Calculated properties

LAK with a full core hole on r2SCAN geometries run on amorphous In-Zn oxide (In:Zn = 5:1), O atom (neighbours Zn at 1.93 Å (which has 4 O), Zn at 1.99 Å (4 O), In at 2.07 Å (6 O)), defect-free, quenched sample 2, 1 eV broadening, energy scale calibrated to ZnO's measured peak (remark: not checked against measurements; a learned potential made the glass) finished: peak cross-section of the O K-edge absorption (1st of 5 peaks) = 0.89 Mb, peak cross-section of the O K-edge absorption (2nd of 5 peaks) = 0.85 Mb, peak cross-section of the O K-edge absorption (3rd of 5 peaks) = 0.51 Mb, peak cross-section of the O K-edge absorption (4th of 5 peaks) = 0.40 Mb, peak cross-section of the O K-edge absorption (5th of 5 peaks) = 0.40 Mb
DFT-r2SCAN run on amorphous Ga-Zn oxide (Ga:Zn = 1:1), O atom (bonded to 1 Ga and 3 Zn; 3.43 Å from the defect) at an O vacancy (charge 0; the missing O was bonded to 1 Ga and 2 Zn; nearest metals Ga at 1.5 Å, Zn at 1.6 Å, Zn at 1.7 Å, Zn at 3.5 Å and Zn at 3.6 Å) (remark: such values missed their lab check; a learned potential made the glass) finished: quadrupole coupling C_Q of ¹⁷O = -4.72 MHz, field-gradient asymmetry η = 0.82